Computed values

Calculations on Tc on Si's site in 4H-SiC [P63mc] (on the quasi-cubic site of Si, net spin 2 μB at charge +1 and 1 μB at charge 0) with DFT-HSE06 (remark: such values missed their lab check) yield a spectral width of the emission at T = 0 K (e⁻ capture, initial q = +1) of 0.32 eV and an emission FWHM at 0 K for hole capture in charge state 0 of 0.33 eV. With DFT-HSE06, we obtain for Pt on Si's site in beta-Si3N4 [P63/m] (net spin 1 μB at charge -3 and 0 μB at charge -4) (remark: an unsure charge correction; such values missed their lab check) an emission FWHM at 0 K for hole capture in charge state -4 of 0.48 eV. Calculations on N on Al's site in wurtzite AlN [P63mc] (net spin 2 μB at charge -2 and 1 μB at charge -3, in a metastable form at charge -3) with DFT-HSE06 (remark: such values missed their lab check) yield an emission FWHM at 0 K for hole capture in charge state -3 of 0.58 eV. Calculations on Se on O's site in α-Al2O3 [R-3c] (net spin 1 μB at charge +3 and 0 μB at charge +2, in a metastable form at charge +3) with DFT-r2SCAN (remark: one charge is never the lowest (negative U); such values missed their lab check) yield a spectral width of the emission at T = 0 K (e⁻ capture, initial q = +3) of 0.70 eV. With DFT-HSE06, we obtain for a V_{Hf} center in monoclinic HfO2 [P21/c] (total magnetization (μB): 1 for q = -1, 0 for q = -2, metastable minimum for q = -1) (remark: one charge is never the lowest (negative U); such values missed their lab check) a spectral width of the emission at T = 0 K (e⁻ capture, initial q = -1) of 0.53 eV. Calculations on an O_{Ge} center in Ge-I (total magnetic moment 0 μB for q = 0 and 1 μB for q = -1) with DFT-r2SCAN (remark: it has rearranged away from the named sites; depends on the cell's size; such values missed their lab check) yield a spectral width of the emission at T = 0 K (e⁻ capture, initial q = 0) of 0.07 eV and an emission FWHM at 0 K for hole capture in charge state -1 of 0.05 eV. With HISS, we obtain for Sc on Ga's site next to a vacancy of N in wurtzite GaN [P63mc] (net spin 0 μB at charge +1 and 1 μB at charge 0) (remark: such values missed their lab check) an emission FWHM at 0 K for hole capture in charge state 0 of 0.41 eV. Calculations on Fe on C's site in C [Fd-3m] (net spin 0 μB at charge 0 and 1 μB at charge -1) with DFT-r2SCAN (remark: such values missed their lab check) yield a spectral width of the emission at T = 0 K (e⁻ capture, initial q = 0) of 0.24 eV and an emission FWHM at 0 K for hole capture in charge state -1 of 0.24 eV. With DFT-r2SCAN, we obtain for an Y_{Si} center in alpha-quartz SiO2 [P3221] (total magnetic moment 1 μB for q = 0 and 0 μB for q = -1) (remark: it has rearranged away from the named sites; such values missed their lab check) a spectral width of the emission at T = 0 K (e⁻ capture, initial q = 0) of 0.52 eV. Calculations on the Pt_{Si}–Sn_{Si} center in c-Si (total magnetic moment 0 μB for q = 0 and 1 μB for q = -1) with DD-r2SCAN (remark: the spin is unsure; such values missed their lab check) yield an emission FWHM at 0 K for hole capture in charge state -1 of 0.11 eV. Calculations on a Zn_{La} center in hexagonal La2O3 [P-3m1] (total magnetic moment 1 μB for q = -2 and 0 μB for q = -3) with DFT-HSE06 (remark: one charge is never the lowest (negative U); the host also self-traps holes; such values missed their lab check) yield an emission FWHM at 0 K for hole capture in charge state -3 of 0.46 eV. Calculations on a Co_{i} center in zinc blende SiGe (alloy with ordered site occupancy, spin-only moment 2 μ_B at charge state +1, 3 μ_B at charge state 0) with DFT-HSE06 (remark: such values missed their lab check) yield a spectral width of the emission at T = 0 K (e⁻ capture, initial q = +1) of 0.04 eV and an emission FWHM at 0 K for hole capture in charge state 0 of 0.04 eV. With HISS, we obtain for the V_{Ga}–V_{O} center in InGaZnO4 [P2/m] (ordered-cation model, O site with local environment Ga×2, Zn×2, mean 1.99 Å, N↑ − N↓ equivalent to 2 μB at q = +1 and 1 μB at q = 0) (remark: one charge is never the lowest (negative U); such values missed their lab check) a spectral width of the emission at T = 0 K (e⁻ capture, initial q = +1) of 0.51 eV. With DFT-r2SCAN, we obtain for Fe on In's site in zinc-blende InP [F-43m] (net spin 5 μB at charge 0 and 4 μB at charge -1) (remark: this level is far from its measurements; such values missed their lab check) a spectral width of the emission at T = 0 K (e⁻ capture, initial q = 0) of 0.11 eV and an emission FWHM at 0 K for hole capture in charge state -1 of 0.11 eV. Calculations on a Rh_{Zr} center in monoclinic ZrO2 (total magnetization (μB): 1 for q = -4, 0 for q = -5, metastable minimum for q = -5) with DFT-r2SCAN (remark: one charge is never the lowest (negative U); it has rearranged away from the named sites; one vibration describes it poorly; one charge would lose its carrier to a band; the host also self-traps holes; such values missed their lab check) yield an emission FWHM at 0 K for hole capture in charge state -5 of 0.40 eV. With DD-r2SCAN, we obtain for Mo on In's site in bixbyite In2O3 [Ia-3] (on the In site with 6 O neighbours at a mean 2.19 Å, net spin 0 μB at charge +3 and 1 μB at charge +2) (remark: the host also self-traps holes; such values missed their lab check) an emission FWHM at 0 K for hole capture in charge state +2 of 0.49 eV. With DFT-HSE06, we obtain for a V_{O} center in Si2N2O [Cmc21] (total magnetic moment 0 μB for q = +2 and 1 μB for q = +1) (remark: one charge is never the lowest (negative U); such values missed their lab check) a spectral width of the emission at T = 0 K (e⁻ capture, initial q = +2) of 0.68 eV. With HISS, we obtain for a V_{O} center in hafnon (HfSiO4) (total magnetic moment 1 μB for q = +1 and 0 μB for q = 0) (remark: one charge is never the lowest (negative U); such values missed their lab check) a spectral width of the emission at T = 0 K (e⁻ capture, initial q = +1) of 0.60 eV and an emission FWHM at 0 K for hole capture in charge state 0 of 0.61 eV.